HSE06 on r²SCAN geometries gives an O atom (bonded to 2 Ga and 1 Zn; to 2 Ga and 2 Zn without the defect; 3.37 Å from the defect) at an O vacancy (charge +2; the missing O was bonded to 1 In, 1 Ga and 1 Zn; nearest metals Ga at 1.7 Å, Zn at 2.4 Å, In at 2.9 Å, Zn at 3.1 Å and In at 3.6 Å) in amorphous InGaZnO4 (cooled at 270 K/ps) (remark: such values missed their lab check; a learned potential made the glass; the structure isn't a minimum in HSE06) a quadrupole coupling C_Q of ¹⁷O of 6.15 MHz.